Compound; System; Method; Remark; Result
cleavage by aqueous HF of the Zr–N bond in a Zr(OH)3-NH2 cluster modeling the oxidized surface of zirconium nitride; 3 extra explicit H2O, [etchant] = 1 M, incoming ligand coordinates to the metal first; ωB97M-V/C-PCM//B3LYP-D4; "this method missed its lab check; the change with temperature is unreliable; the metal has fewer neighbors than in many solids, so may react far more easily than its film; the metal may hold too few waters; ωB97M-V's barriers on metals are below measured ones"; lg(k/s⁻¹) per bond from Eyring theory at 80 °C and c(etchant) = 1 mol/L 3.8
aqueous-phase reaction in which HO2⁻ oxidizes the Ge-Ge bond of the germanium model cluster GeH(OH)2-GeH3; 3 additional explicit water molecules, 1 M etchant, stepwise oxidation; LC-ωPBE-D3(BJ)/SMD//B3LYP-D4; "this method missed its lab check; the change with temperature is unreliable; ωB97M-V's barriers for Ge and SiGe are far above those from measured etch rates"; lg(k/s⁻¹) per bond from Eyring theory at 80 °C and c(etchant) = 1 mol/L -5.3
the aqueous cleavage of the Si-N bond of Si(NH2)3-NHSiH3 (a cluster model of silicon nitride) by water (helped by acetic acid); 3 further explicit waters, etchant at 1 mol/L, associative path; ωB97M-V/C-PCM//B3LYP-D4; "this method missed its lab check; the change with temperature is unreliable; ωB97M-V's Si-N barriers are far below those from measured etch rates"; lg(k/s⁻¹) per bond from Eyring theory at 80 °C and c(etchant) = 1 mol/L 4.4
aqueous W-O scission with Cl⁻ as the etching species (WO2(OH)-OWO2OH cluster for WO3); 3 extra explicit H2O, [etchant] = 1 M, incoming ligand coordinates to the metal first; PBE0-D3(BJ)/SMD//B3LYP-D4; "this method missed its lab check; the change with temperature is unreliable; the metal has fewer neighbors than in many solids, so may react far more easily than its film; the metal may hold too few waters; ωB97M-V's barriers on metals are below measured ones; forms with a further bridge, which can be much lower, were left out"; lg(k/s⁻¹) per bond from Eyring theory at 80 °C and c(etchant) = 1 mol/L 7.0
aqueous Ge-Sn oxidation by CH3CO3H (GeSn cluster model: Ge(OH)3-SnH3); 3 additional explicit water molecules, 1 M etchant, stepwise oxidation; LC-ωPBE-D3(BJ)/SMD//B3LYP-D4; "this method missed its lab check; the change with temperature is unreliable; B3LYP-D4 and ωB97M-V disagree, so the saddle may be misplaced"; lg(k/s⁻¹) per bond from Eyring theory at 80 °C and c(etchant) = 1 mol/L -8.4
Si–Sn bond cleavage in Si(OH)3-SnH3 (a cluster model of SiGeSn) by HF in aqueous solution; 1 M etchant, 3 more waters treated explicitly, associative channel; ωB97M-V/C-PCM//B3LYP-D4; "this method missed its lab check; the change with temperature is unreliable"; lg(k/s⁻¹) per bond from Eyring theory at 80 °C and c(etchant) = 1 mol/L 2.3
aqueous Si-O scission with F⁻ as the etching species (Si(OSiH3)3-OSiH3 cluster for SiO2); 1 M etchant, 3 more waters treated explicitly, associative channel; ωB97M-V/C-PCM//B3LYP-D4; "this method missed its lab check; the change with temperature is unreliable"; lg(k/s⁻¹) per bond from Eyring theory at 80 °C and c(etchant) = 1 mol/L -0.8
the aqueous oxidation of the Si-Ge bond of SiH(GeH3)2-GeH3 (a cluster model of SiGe) by H2O2; 3 further explicit waters, etchant at 1 mol/L, one-step oxidation; PBE0-D3(BJ)/SMD//B3LYP-D4; "this method missed its lab check; the change with temperature is unreliable; ωB97M-V's barriers for Ge and SiGe are far above those from measured etch rates"; lg(k/s⁻¹) per bond from Eyring theory at 80 °C and c(etchant) = 1 mol/L -7.2
aqueous cleavage of the Sn-O bond of Sn(OH)3-OSn(OH)2CH3 (a cluster model of a tin-oxo resist) by HF2⁻; 3 extra explicit H2O, [etchant] = 1 M, incoming ligand coordinates to the metal first; ωB97M-V/C-PCM//B3LYP-D4; "this method missed its lab check; the change with temperature is unreliable; another path, with a much lower barrier, may be taken instead; the metal has fewer neighbors than in many solids, so may react far more easily than its film; the metal may hold too few waters; ωB97M-V's barriers on metals are below measured ones; forms with a further bridge, which can be much lower, were left out"; lg(k/s⁻¹) per bond from Eyring theory at 80 °C and c(etchant) = 1 mol/L 6.8
Si-O bond breaking by aqueous N(CH3)4⁺ OH⁻ etchant in the Si(OSiH3)2(CH3)-OSiH3 cluster model of low-k carbon-doped oxide; 3 more waters included explicitly, 1 mol dm⁻³ etchant with its components already associated, proceeds associatively; PBE0-D3(BJ)/SMD//B3LYP-D4; "this method missed its lab check; the change with temperature is unreliable"; log10 of the reaction rate per bond in 1/s from the Eyring equation at 80 °C with the preassociated etchant complex at 1 M 2.2
aqueous cleavage of the Hf-O bond of Hf(OH)3-OAl(OH)2(H2O) (a cluster model of doped or mixed HfO2) by H2O2 (keeping its O-O bond); 3 extra explicit H2O, [etchant] = 1 M, incoming ligand coordinates to the metal first; ωB97M-V/C-PCM//B3LYP-D4; "this method missed its lab check; the change with temperature is unreliable; the metal has fewer neighbors than in many solids, so may react far more easily than its film; the metal may hold too few waters; ωB97M-V's barriers on metals are below measured ones; forms with a further bridge, which can be much lower, were left out"; lg(k/s⁻¹) per bond from Eyring theory at 80 °C and c(etchant) = 1 mol/L 3.0
oxidation of the SiGe model compound Si(GeH3)3–H at the Si–H bond with HO2⁻ in aqueous solution; 3 additional explicit water molecules, 1 M etchant, stepwise oxidation; r2SCAN-D4/SMD//B3LYP-D4; "this method missed its lab check; the change with temperature is unreliable"; lg(k/s⁻¹) per bond from Eyring theory at 80 °C and c(etchant) = 1 mol/L 4.6
the aqueous oxidation of the Si-Si bond of Si(SiH3)2(OH)-SiH3 (a cluster model of silicon) by H2O2; 2 further explicit waters, etchant at 1 mol/L, multistep oxidation; r2SCAN-D4/SMD//B3LYP-D4; "this method missed its lab check; the change with temperature is unreliable"; lg(k/s⁻¹) per bond from Eyring theory at 80 °C and c(etchant) = 1 mol/L 0.3
reaction of the OH⁻ ion with Si(GeH3)(SiH3)2-H (a cluster model of SiGe) in water that breaks the Si-H bond; 1 M etchant, 3 more waters treated explicitly, associative channel; LC-ωPBE-D3(BJ)/SMD//B3LYP-D4; "this method missed its lab check; the change with temperature is unreliable"; lg(k/s⁻¹) per bond from Eyring theory at 80 °C and c(etchant) = 1 mol/L -1.7
aqueous Mo-O scission with Cl⁻ as the etching species (MoO2(OH)-OMoO2OH cluster for MoO3); 3 extra explicit H2O, [etchant] = 1 M, incoming ligand coordinates to the metal first; r2SCAN-D4/SMD//B3LYP-D4; "this method missed its lab check; the change with temperature is unreliable; the metal has fewer neighbors than in many solids, so may react far more easily than its film; the metal may hold too few waters; ωB97M-V's barriers on metals are below measured ones; forms with a further bridge, which can be much lower, were left out"; lg(k/s⁻¹) per bond from Eyring theory at 80 °C and c(etchant) = 1 mol/L 7.7
HF attack in water that cleaves the Si–N bond at the SiH-NH corner of a Si4(NH)6 cage (a model of silicon nitride with the other corners H-capped); 1 M etchant, 3 more waters treated explicitly, associative channel; LC-ωPBE-D3(BJ)/SMD//B3LYP-D4; "this method missed its lab check; the change with temperature is unreliable; ωB97M-V's Si-N barriers are far below those from measured etch rates"; lg(k/s⁻¹) per bond from Eyring theory at 80 °C and c(etchant) = 1 mol/L 8.9